Computed values

crystal & case & method & remark & result \\
\hline
surface decomposition of SiCl$_{2}$I$_{2}$* to SiCl$_{2}$I* + I* on the Si termination of tetragonal-phase WSi$_{2}$(112) & - & optB88-vdW//rev-vdW-DF2 & the same calculation in rev-vdW-DF2 missed its lab check; an adsorbate has partly split & activation barrier relative to the adsorbed reactant 0.08 eV \\
reaction Rh(EtCp)* → Rh(cyclo[C(CHCH3)CHCHCHCH])* + H* on Rh(211) & - & optB88-vdW//rev-vdW-DF2 & the same calculation in rev-vdW-DF2 missed its lab check & activation barrier relative to the adsorbed reactant 0.65 eV \\
the reaction MoO(C2H4)Cl2* → MoOCl2* + C2H4* on Mo(110) & - & RPBE//rev-vdW-DF2 & further bonds break past the saddle & activation barrier relative to the adsorbed reactant 0.54 eV \\
BBB(ads) → B2(ads) + B(ads) on Ni-terminated δ-Ni$_{2}$Si(100) (axes b < a < c) & - & rev-vdW-DF2 & this method missed its lab check; the saddle has no imaginary mode on a rigid slab; the surface itself rearranges & activation barrier relative to the adsorbed reactant 0.68 eV \\
the reaction C2H2* → CHC* + H* on Ir(211) & - & rev-vdW-DF2 & this method missed its lab check & activation barrier relative to the adsorbed reactant 0.50 eV; transition-state energy referenced to the vapor-phase reactant -2.92 eV \\
decomposition of surface-bound SiClCH3 to surface-bound CH3 and SiCl on silicon-terminated TaSi2(10-12) & - & RPBE//rev-vdW-DF2 & a lower path, on which other bonds change too, may exist & activation barrier relative to the adsorbed reactant 1.40 eV \\
CHC* → C2* + H* on Ru(10$\bar{1}$1) & - & r2SCAN+rVV10//rev-vdW-DF2 & the same calculation in rev-vdW-DF2 missed its lab check & activation barrier relative to the adsorbed reactant 1.44 eV \\
CH$_{3}$CCHC* → CH$_{2}$CCHC* + H* on Ni(111) & - & r2SCAN+rVV10//rev-vdW-DF2 & the same calculation in rev-vdW-DF2 missed its lab check & activation barrier relative to the adsorbed reactant 0.42 eV \\
the reaction CH3O* → HCHO* + H* on Pt(111) & - & optB88-vdW//rev-vdW-DF2 & the same calculation in rev-vdW-DF2 missed its lab check & activation barrier relative to the adsorbed reactant 0.25 eV \\
F transfer from adsorbed SiHF$_{2}$ to the Mo/Si-terminated tetragonal MoSi$_{2}$(110) surface to give SiHF* and F* & - & r2SCAN+rVV10//rev-vdW-DF2 & the same calculation in rev-vdW-DF2 missed its lab check & activation barrier relative to the adsorbed reactant 0.87 eV \\
surface dissociation step CH$_{3}$NH* + * → CH$_{2}$NH* + H* on Si/Ti-terminated Ti$_{5}$Si$_{3}$(0001) & - & rev-vdW-DF2 & this method missed its lab check; the program warned about an electronic state & activation barrier relative to the adsorbed reactant 0.80 eV \\
reaction Si3H8* → SiH3SiH2SiH2* + H* on Si-terminated ZrSi2(021) (axes c < a < b) & - & r2SCAN+rVV10//rev-vdW-DF2 & the same calculation in rev-vdW-DF2 missed its lab check; a pose with a barely broken bond is lower & activation barrier relative to the adsorbed reactant 0.17 eV \\
reaction Al(iPr-amd)I* → Al(iPr-amd)* + I* on Al/Co-terminated CoAl(110) & iPr-amd: N,N'-diisopropylacetamidinate & RPBE//rev-vdW-DF2 & a bond is so stretched that an adsorbate may be little more than its pieces & activation barrier relative to the adsorbed reactant 0.49 eV \\
the reaction C2* → 2 C* on Al-terminated Al3Ti(110) & - & RPBE//rev-vdW-DF2 & the saddle has no imaginary mode on a rigid slab & activation barrier relative to the adsorbed reactant 1.49 eV \\
CHC* → CH* + C* on Al/Sc-terminated Al$_{3}$Sc(111) & - & rev-vdW-DF2 & this method missed its lab check & activation barrier relative to the adsorbed reactant 1.13 eV \\
SiI$_{3}$N(CH$_{3}$)$_{2}$(ads) → SiI$_{2}$N(CH$_{3}$)$_{2}$(ads) + I(ads) on TiSi(210) (Si termination, b < c < a setting) & - & RPBE//rev-vdW-DF2 & - & activation barrier relative to the adsorbed reactant 0.12 eV; transition-state energy referenced to the vapor-phase reactant 0.21 eV \\